According to a mean-field microkinetic model on RPBE//rev-vdW-DF2 (worse than guessing on published processes), thermal ALD of Ru on Ru(0001) from Ru(cymene)(chd), then O2, then CH3OH (doses: 10 Pa for 2 s then 100 Pa for 10 s then 100 Pa for 10 s, with 5 s purges, chd: 1,3-cyclohexadiene, cymene: p-cymene) (remark: this model missed its lab check; the model has no sink for the precursor's carbon, so any that stays limits growth; no growth of Ru, with solid RuO2 favoured; that may be false, as this functional puts deposition too far uphill) has a net Ru loading per cycle at T = 100 °C of 0.00 atoms/nm², a net Ru loading per cycle at T = 200 °C of 0.00 atoms/nm² and a net Ru loading per cycle at T = 300 °C of -0.024 atoms/nm².